First-principles data

Calculations on MgCdBr₂I₂ [Pmm2] with DFT (LDA) yield a calculated widest gap in the density of states around EF of 2.123 eV and a calculated gap between the highest occupied and lowest unoccupied levels of 2.123 eV.